Calculated properties

L12 yttrium trialuminide / DFT-PBEsol / density of states within about 0.2 eV of the Fermi level 0.308 states/eV per atom / mean Fermi velocity 7.880 10⁵ m/s / shear modulus (Hill average) 65.47 GPa / Young's modulus (Hill average) 154.8 GPa / elastic constant C11 164.7 GPa / elastic constant C12 39.48 GPa
Hf3SSe5 (#146), +0.5% (0001) biaxial strain / DFT (LDA) / hole mass (harmonic mean over directions) 0.541 m_e